r2SCAN+rVV10 gives BaPdBi (P6₃/mmc) an absorptive part of the interband relative permittivity at 0.5 eV of 6.0, an absorptive part of the interband relative permittivity at 0.75 eV of 9.0, an absorptive part of the interband relative permittivity at 1 eV of 23, an absorptive part of the interband relative permittivity at 1.25 eV of 8.1, an absorptive part of the interband relative permittivity at 1.5 eV of 5.8 and an absorptive part of the interband relative permittivity at 2 eV of 10.
DFT (r2SCAN) predicts that Cu₂AuAl (I4/mmm) has a size of the Al NMR quadrupolar coupling CQ of 2.05 MHz and a maximum aluminum nuclear quadrupole resonance (NQR) frequency of 0.616 MHz.